[r2SCAN] Co0.5Sc0.5Pt3 (space group Pm-3m), randomly mixed alloy: atomic volume = 15.2 Å³ per atom
[r²SCAN with HSE06 band edges] tetragonal Al4C2SeS (space group I-4), C on the S site (CS): (0/1-) thermodynamic transition level above the valence band edge = 0.32 eV, (0/1-) thermodynamic transition level below the conduction band edge = 1.97 eV, (1-/2-) thermodynamic transition level above the valence band edge = 1.56 eV, (1-/2-) thermodynamic transition level below the conduction band edge = 0.73 eV